First-principles data

crystal & space group & system & method & remark & result \\
\hline
aqueous-phase Si–O bond cleavage of Si(NH$_2$)$_3$–OSiH$_3$ (silicon oxynitride cluster) by OH⁻ in the presence of N(CH$_3$)$_4$⁺ & - & extra explicit H2O: 3, etchant: 1 mol/L, preassociated, mechanism: associative & ωB97M-V/SMD//B3LYP-D4 & this method missed its lab check; the change with temperature is unreliable & Δ‡G at 80 °C (greatest increase from the reactants or any preceding local minimum) 68.3 kJ mol⁻¹; common logarithm of the transition-state theory (TST) rate per bond per second with 1 molar pre-associated etchant at 80 °C 2.8 \\
reaction IrCp(CO)2* → Ir(CO)2* + (Cp)* on Ir(111) precovered with 1.2 (Cp) per nm² & - & surface cell area 1.61 nm² & harmonic transition-state theory on r²SCAN+rVV10//rev-vdW-DF2 & the same calculation in rev-vdW-DF2 missed its lab check on clean surfaces' barriers; may be too fast, as any rise to the separated fragments isn't counted & log10 of the reactive sticking probability at 300 °C, assuming no blocking by the layer 0.0 \\
In-Zn-O in the amorphous phase (In:Zn at. ratio 2:1) & - & In atom (bonded to 5 O and 1 H; to 5 O without the defect; 2.22 Å from the defect) at interstitial H (charge -1; as H on metal; nearest metals In at 1.9 Å, In at 2.0 Å, In at 2.2 Å, In at 3.0 Å and Zn at 3.3 Å) & HSE06 on r²SCAN geometries & such values missed their lab check, which had only other elements; a learned potential made the glass; usually not the lowest form at this charge; includes a lasting rearrangement of the glass & C_Q(¹¹⁵In) 168 MHz \\
NH$_4$⁺-assisted Si–O cleavage by aqueous HF$_2$⁻ in the Si(OSiH$_3$)(OH)F-OSiH$_3$ model of SiO$_2$ & - & extra explicit H2O: 3, etchant: 1 mol/L, preassociated, mechanism: associative & PBE0-D3(BJ)/SMD//B3LYP-D4 & this method missed its lab check; in ωB97M-V/SMD it lies below a neighboring minimum, so is no barrier from that side; the vibrations don't confirm a saddle & relative Gibbs energy of TS2 (hydrogen transfer, 25 °C, separated reactants as zero) 32.5 kJ mol⁻¹ \\
a-InGaZnO (In:Ga:Zn = 1:2:1) with one O atom replaced by N & - & in place of an O atom that had two Ga neighbors at 1.82 and 1.87 Å and one In neighbor at 2.08 Å & HSE06 (relaxed in HSE06) & a learned potential made the glass; not checked against measurements, and a related check on crystals missed; one site in one model; includes a lasting rearrangement of the glass & (+/0) donor level below the conduction band 1.31 eV; (+/-) transition level above the valence band 1.80 eV; (+/0) donor level above the valence band 1.48 eV \\
one F atom on free-standing graphene with a four-atom hole (one C and its three neighbours) whose 6 rim atoms each carry one H & - & at the transition state for passing through & RPBE-D3(0) on r²SCAN+rVV10 geometries & - & total spin magnetic moment 1 μB \\
bare Ge(111), with adatoms and rest atoms (2×2) & - & etch step SF4(g) → F (on 1 Ge) + SF3 (on 1 Ge) (SF4 breaking its S-F bond), 1.66 nm² surface cell & HSE06-D3(BJ)//r²SCAN+rVV10 & its k-points omit Γ, so the gap may be too wide & theoretical HOMO–LUMO gap of the thin slab before the step, including surface states 0.86 eV; highest occupied level of the slab relative to the vacuum level before reaction -4.87 eV; lowest unoccupied level of the slab relative to the vacuum level before reaction -4.01 eV; theoretical transition-state bandgap of the thin slab with surface states 0.87 eV; theoretical energy gap E$_g$ of the thin slab with its surface states after reaction, before product desorption 0.82 eV \\
pristine surface of amorphous Al$_2$O$_3$ & - & surface Al atom (bonded to 3 O, and to Cl of the adsorbate; 0.2 Å below the adsorbate-free surface's top heavy atom) beside intact adsorbed SiMe3Cl, θ = 0.90 nm⁻² & r²SCAN on r²SCAN+rVV10 geometries & one small patch, and a learned potential made the glass; at best metastable, as a reacted form is lower & atoms-in-molecules (AIM) charge on Al in the ground state 2.46 e; atoms-in-molecules (AIM) charge on Al with the core vacancy present and its charge counted 2.86 e \\
Cu(acac)2 adsorbed on Al-terminated θ-CuAl2(001) precovered with 5.5 C2H5 per nm² & - & 1.83 nm² cell, acac: acetylacetonate & rev-vdW-DF2 & the surface itself rearranges; the layer rearranges into a higher form than its reference, and a lower one may exist; an adsorbed state may be short-lived; it may split as it lands & longest Cu-O bond length in the adsorbate 2.20 Å \\
bare hexagonal La2O3(0001) & - & surface O atom (bonded to 3 La, and to N of the adsorbate; 0.6 Å above the adsorbate-free surface's top heavy atom) beside reacted NF3 (split into NO (with O from the slab, on La and O) and 3 × F (on La)), coverage 0.83 per nm² & HSE06 ΔSCF on r²SCAN+rVV10 geometries & its lab check passed, but had no case like this; other products may be lower; a little less sure, as it converged slowly & BE(O 1s) relative to E$_{vac}$ of the surface prior to adsorption (single-line experimental calibration) 536.89 eV \\
Al(C$_2$H$_5$)$_3$* dissociation to Al(C$_2$H$_5$)$_2$* and C$_2$H$_5$* on Al–Co-terminated CoAl(110) with an adlayer of 14.3 Al atoms nm⁻² & - & surface cell area 0.91 nm² & rev-vdW-DF2 & this method missed its lab check on clean surfaces' barriers; the saddle has no imaginary mode on a rigid slab & E$_{TS}$ − E(gas-phase reactant) -1.65 eV \\
the gas-phase dissociative ionization e⁻ + Pt(vtms)(CO)2 → Pt(vtms)(CO)⁺ + CO + 2 e⁻ & - & vtms: vinyltrimethylsilane & r²SCAN-D4//ωB97X-D3(BJ) & not checked against measurements & E$_{th}$ (thermochemical, 0 K) 9.63 eV \\
gas-phase dissociative electron attachment e⁻ + Y(iPr-fmd)3 → Y(iPr-fmd)2 + iPr-fmd⁻ & - & iPr-fmd: N,N'-diisopropylformamidinato & r²SCAN-D4//ωB97X-D3(BJ) & not checked against measurements & E$_{th}$ (thermochemical, 0 K) 3.10 eV \\
Ge-doped BP (F-43m, 6.7×10²⁰ cm⁻³, 1.56% of B sites substituted) & - & neutral dopants in a periodic supercell, undoped r2SCAN lattice parameters, without SOC & r2SCAN & the same calculation in HSE06 missed its lab check & m*$_e$,opt of the undoped host in the RBA at matched carrier density 0.376 mₑ; bare plasma energy for the same number of electrons in the rigid bands of the undoped host 1.57 eV \\
the gas-phase protolysis Si(OCH3)2(OH)2 + H2O → Si(OCH3)(OH)3 + CH3OH & - & - & transition-state theory with Eckart tunneling on ωB97M-V//ωB97X-D3(BJ) & this method missed its lab check on rates & common logarithm of the limiting high-pressure reaction probability per collision at 100 °C -16.7; common logarithm of the limiting high-pressure reaction probability per collision at 200 °C -14.4; common logarithm of the limiting high-pressure reaction probability per collision at 300 °C -12.9; common logarithm of the limiting high-pressure reaction probability per collision at 400 °C -11.8 \\
wurtzite AlN & P6$_3$mc, no. 186 & Zr on the Al site adjacent to Zr on the Al site, spin-1/2 center with charge +1, near-Cs symmetry & PBEsol on HSE06 geometries & - & total spin-up minus spin-down population of the Al atoms 0.14 electrons; total spin-up minus spin-down population of the N atoms 0.30 electrons; total spin-up minus spin-down population of the Zr atoms 0.56 electrons \\
Au_5 cluster on the bare CoSi$_2$(111) surface, Si-Co-Si trilayer termination & - & unreacted with the surface & r²SCAN+rVV10 & this method missed its lab check; a larger cell may hold a lower, longer shape & relative energy of the upright or heaped isomer with respect to the flat-lying isomer 0.47 eV \\
unsupported 6-cation-layer Hf$_{0.5}$Zr$_{0.5}$O$_2$ (001) slab cleaved from the monoclinic P21/c phase & - & planes alternating Hf and Zr, 2×1 in-plane supercell, unpassivated, 2 Gd substituting Hf plus 1 O vacancy per 53 Å² surface cell, dopants mid-film & one-shot HSE06 on r²SCAN+rVV10 orbitals and geometries & not checked against measurements; the k-mesh can miss a band edge; 4f levels left out & surface ionization energy, face with the higher undoped-film vacuum level 8.00 eV; E$_{vac}$ − E$_{VBM}$ at the face with the lower vacuum level before doping 8.13 eV; χ, face with the higher vacuum level pre-doping 3.50 eV; E$_A$ at the face with the lower vacuum level prior to doping 3.64 eV; theoretical VBM–CBM gap (counting any surface states) 4.49 eV \\
monoclinic HfO$_2$ & P2$_1$/c, no. 14 & W on the Hf site adjacent to Si on the Hf site, total magnetic moment 1 μB for q = +1 and 2 μB for q = 0, metastable configuration at q = 0 & DD-r²SCAN & such barriers missed their lab check, and real ones can be far lower & ΔE$_b$ for e⁻ capture (Marcus), initial charge state +1 0.37 eV \\
rhombohedral LaAlO$_3$ & R$\bar{3}$c, no. 167 & Au at an interstitial site & r2SCAN & - & Bader charge on Au for defect charge state q = +3 1.04 e; Bader charge on Au for defect charge state q = +2 0.71 e; Bader charge on Au for defect charge state q = +1 0.36 e \\
SiO$_2$(101) (α-cristobalite) terminated by 2.4 OH and 2.4 trimethylsilyloxy groups per nm² & - & band of the symmetric C-H stretch of CH3 bonded to Si (5 modes per cell) at the reacting site after the step O-H* + SiMe3(NMe2) → O-SiMe3* + HNMe2, cell area 1.6 nm² & r²SCAN+rVV10 & one of several forms of this termination; the product may have lower forms & average bond length for the stretching mode 1.094 Å; axial component of the bond's Cartesian interatomic force constant 30.0 eV/Å² \\
H interstitial in an amorphous In-Ti mixed oxide (In:Ti = 5:1 by moles of metal) & - & 155-atom model no. 3 & HISS & a learned potential made the glass; the activation energy is too high, to judge by measurements on In-Ga-Zn oxides & migration energy for long-range transport measured from the global-minimum site, charge state +1 1.44 eV \\
HfZrO$_4$ & Pc, no. 7 & Si on the Hf site, total magnetic moment 0 μB for q = 0 and 1 μB for q = -1, metastable configuration at q = 0 & HISS & one vibration describes it poorly; from an extrapolated curve; such barriers missed their lab check, and real ones can be far lower & classical e⁻ capture barrier (CCD curve crossing, q$_{initial}$ = 0) 0.32 eV; ΔE$_b$ for e⁻ capture (Marcus), initial charge state 0 0.17 eV \\
Rh substituting for one Co atom at a depth of 3.0 Å in Co/Si-terminated CoSi(100) & - & - & BEEF-vdW on rescaled rev-vdW-DF2 geometries & the same calculation in rev-vdW-DF2 missed its lab check on pure metals; the clean slab may be magnetic & substitution energy ΔE$_{sub}$ (Rh source: solid Rh, Co sink: bulk ferromagnetic Co) -0.11 eV \\
monoclinic ZrO$_2$ & - & O monovacancy adjacent to Sc on the Zr site, charge 0, spin 1/2, on the O site with 3 Zr at a mean 2.09 Å, about C1 symmetry, nucleus: O with 3 Zr at 2.11 to 2.30 Å and 1 Sc at 2.22 Å, 4.44 Å from the atom with the most spin & r²SCAN on HSE06 geometries & - & ¹⁷O quadrupolar coupling constant C$_Q$ 0.92 MHz; atomic spin population (Voronoi partitioning) 0.052 electrons \\
Fe_4 on clean MgO(100) & - & unreacted with the surface & HSE06+D3(BJ)//r²SCAN+rVV10 & the same calculation in r2SCAN+rVV10 missed its lab check; a larger cell may hold a lower, longer shape & relative energy of the upright or heaped isomer with respect to the flat-lying isomer 0.46 eV \\
perovskite GdScO3 & - & (111) film at +2% biaxial strain, space group P21/c, pseudocubic axes a ≤ b ≤ c & r²SCAN+rVV10 & not checked against measurements & lattice constant a 3.944 Å; b-axis lattice constant 3.944 Å; c 4.024 Å; cell volume per formula unit 62.52 Å3; average bond angle at the anions bridging octahedra 141.1 °; largest cell-angle deviation Δθ$_{max}$ from 90° 2.5 ° \\
Ca,Ta co-doped antipolar orthorhombic Pbca ZrO$_2$ with 6.25% Ca and 12.5% Ta on the cation sites & - & fully relaxed, single Zr$_{26}$Ta$_4$Ca$_2$O$_{64}$ SQS & PBEsol & not checked against measurements & relative energy with respect to the ferroelectric Pca2_1 phase -8.2 meV per formula unit \\
the aqueous cleavage of the In-O bond of In(OH)2(H2O)-OIn(OH)2(H2O) (a cluster model of In2O3) by NH2OH (by its O) & - & 3 further explicit waters, etchant at 1 mol/L, a path on which the metal first binds the new group & ωB97M-V/SMD//B3LYP-D4 & this method missed its lab check; includes the metal's uptake of water; the metal may hold too few waters; forms with a further bridge, which can be much lower, were left out & electronic energy ΔE of the prereaction complex referenced to the free reactants -106.5 kJ mol⁻¹; relative electronic energy of TS1 (In–N bond forming, separated reactants = 0) -98.6 kJ mol⁻¹; first-intermediate electronic energy (after the metal binds a new group other than water, before bond cleavage) referenced to the reactants at infinite separation -137.0 kJ mol⁻¹; electronic energy of the second transition state relative to the separated reactants (In-O forms and In-N breaks) -78.1 kJ/mol; electronic energy of the indium–oxygen bond cleavage transition state (TS3) referenced to the infinitely separated reactants -96.5 kJ mol⁻¹ \\
In-Zn-O in the amorphous phase (In:Zn at. ratio 1:5) & - & O atom (bonded to 1 In and 3 Zn; 2.81 Å from the defect) at interstitial H (charge -1; as H on metal; nearest metals Zn at 1.7 Å, Zn at 1.7 Å, Zn at 1.7 Å, Zn at 3.3 Å and Zn at 3.4 Å) & r2SCAN & such values missed their lab check; a learned potential made the glass; usually not the lowest form at this charge & electric quadrupole coupling constant C_Q of the O-17 nucleus 2.13 MHz; asymmetry η$_Q$ of the quadrupole coupling tensor 0.71 \\
Ni(CH2CHCH2)Cp adsorbed on Ni-terminated δ-Ni2Si(100) (axes b < a < c) precovered with 22.9 Ni per nm² & - & 1.05 nm² cell & rev-vdW-DF2 & - & net atoms-in-molecules (AIM) charge of the adsorbate -0.62 e; work function shift upon adsorption -0.98 eV; highest harmonic vibrational frequency of the adsorbate 3059 1/cm \\
dimerized Si(100) (2×1) fully covered by OH/H pairs, one per dimer, with the OH groups in line along one side of the row & - & Ga atom (in C2H6Ga; bonded to 2 C, and to 2 O of the surface) of the adsorbed product of the step O-H* + GaMe3 → O-GaMe2* + CH4, θ = 0.85 nm⁻² & PBEsol ΔSCF on r²SCAN+rVV10 geometries & not checked against measurements; the surface is metastable, as it has a lower form; the product may have lower forms & Ga 2p3/2 BE shift vs. Ga with 3 C neighbors in gaseous Me3Ga -1.36 eV \\